When In$_{3}$Ga$_{4}$Ge$_{2}$ (P-62m) is calculated with PBEsol, the density of states within about 0.2 eV of the Fermi level is 0.413 states/eV per atom. When Y3CoTe (P21/m) is calculated with r2SCAN, the density of states within about 0.2 eV of the Fermi level is 0.634 states/eV per atom. We ran HSE06 on the (010) surface of Rh3Zn2Al (Cmmm) (18.9 Å film) and found that its density of states within about 0.2 eV of the Fermi level is 0.270 states/eV per atom. When the (10-10) surface of AgCuAl3 (P-3m1) (11.0 Å film) is calculated with r²SCAN+SOC (remark: doubtful), the density of states within about 0.2 eV of the Fermi level is 0.359 states/eV per atom. When NbVCo2 (P4/mmm) is calculated with PBEsol (remark: doubtful), the density of states within about 0.2 eV of the Fermi level is 1.120 states/eV per atom. When MgPd2Zn (P4/mmm) is calculated with vdW-DF3-opt1, the density of states within about 0.2 eV of the Fermi level is 0.268 states/eV per atom and the mean Fermi velocity is 9.131 10⁵ m/s. We ran PBEsol on the Au$_{5}$In$_{2}$ (001) surface (C2/c) (11.3 Å thick) and found that its density of states within about 0.2 eV of the Fermi level is 0.338 states/eV per atom. We ran r2SCAN on Ag$_{3}$Cu (P4/nmm) and found that its density of states within about 0.2 eV of the Fermi level is 0.272 states/eV per atom.